Calculated properties

Formula	Symmetry	experiment	Method	Result
FeO7S	P-1, No. 2	-	r²SCAN+rVV10	log moment slope with log volume 0.05; hydrostatic bulk modulus 14.9 GPa
Ga2FeLa6	P-62m, No. 189	-	r2SCAN	electrons per atom (filled shells, La 5d) 2.3; band centre from the Fermi level (filled shells, La 5d) -1.23 eV; electrons per atom (filled shells, La 4f) 0.1; band centre from the Fermi level (filled shells, La 4f) -0.79 eV; electrons per atom (filled shells, Fe 3d) 6.6; band centre from the Fermi level (filled shells, Fe 3d) -2.46 eV
Y4AgAu2	R-3m	-	r2SCAN	permittivity at 633 nm (ε1) -5.3; permittivity at 633 nm (ε2) 7.1
KNd(SO4)2·H2O	P21/c	refractive index 1.584 (single crystal, at 488 nm, middle principal value, 298 K)	r²SCAN shifted to the HSE06 gap	refractive index at 589 nm (along b) 1.59; refractive index at 589 nm (at 50° from c) 1.61; refractive index at 589 nm (at 22° from a) 1.63
BaCs3Ge2Br9	P-3m1, No. 164	-	r²SCAN+rVV10	field gradient Vzz (Ba) -3.73 ×10²¹ V/m²; field gradient's asymmetry (Ba) 0.00; quadrupole coupling size (Ba) 21.3 MHz; highest NQR line (Ba) 10.6 MHz; field gradient Vzz (Ge) -0.094 ×10²¹ V/m²; field gradient's asymmetry (Ge) 0.00
C10H8MnN6O4S2	P-1	-	r²SCAN+rVV10	bulk modulus 18 GPa
Pt4Ni4W	I4/mmm, No. 139	-	r2SCAN	site moments (W) -0.12 μB; site moments (Ni) 0.53 μB; site moments (Pt) 0.08 μB
Ga3Re	P42/mnm, No. 136	-	r2SCAN	states at the Fermi level 0.53 per eV per atom